DFT results

| Formula | Space group | System | Functional | Remark | Energy of formation [eV] |
|---|---|---|---|---|---|
| Cd8SSeTe6 | R3m | neutral sulfur-on-tellurium antisite defect (S_Te) (site 3 of 6), 48-atom cell, from the pure elements | r2SCAN meta-GGA | - | -0.40 |
| CdPb2S3 | Immm | neutral missing cadmium atom (v_Cd), 30-atom cell, from the pure elements | GGA-PBEsol | - | 1.97 |
| Pb2Sn2S3Te | P-1 | neutral S-on-Pb antisite, 32-atom cell, from the pure elements | r2SCAN meta-GGA | - | 1.74 |
| In3YTe4 | R-3m | neutral missing indium atom (v_In) (site 2 of 2), 32-atom cell, from the pure elements | HSE06 hybrid DFT | doubtful: it includes the strain energy of another functional's geometry | -0.03 |
| W5VN6 | P-6m2 | neutral missing nitrogen atom (Va_N) (site 1 of 3), 48-atom cell, from the pure elements | r2SCAN meta-GGA | doubtful | -0.24 |
| ZnCoRhTa | I-4m2 | neutral missing tantalum atom (v_Ta), 32-atom cell, from the pure elements | GGA-PBEsol | - | 3.47 |
| ZrRu2Si2 | I4/mmm | neutral Si vacancy, 25-atom cell, from the pure elements | MACE-MPA-0 (machine-learned potential) | - | 3.30 |
| Ga5N2P3 | Cm | neutral missing gallium atom (v_Ga) (site 5 of 5), 30-atom cell, from the pure elements | GGA-PBEsol | - | 2.58 |
| ordered Ba0.875Ca0.125 | Fm-3m | neutral missing barium atom (v_Ba) (next to 10 Ba and 2 Ca), 32-atom cell, Ba-rich | SevenNet-0 (machine-learned potential) | - | 0.21 |
| ScNi2P2 | I4/mmm | neutral Sc-on-Ni antisite, 25-atom cell, from the pure elements | HSE06 hybrid DFT | doubtful: it includes the strain energy of another functional's geometry | 2.04 |
| Ir2BaB2 | I4/mmm | neutral missing boron atom (v_B), 25-atom cell, from the pure elements | BLYP | doubtful: it includes the strain energy of another functional's geometry | 1.62 |
| InRh4Hf3 | R-3m | neutral missing hafnium atom (v_Hf) (14-fold site), 32-atom cell, from the pure elements | TM | doubtful: it includes the strain energy of another functional's geometry | 2.97 |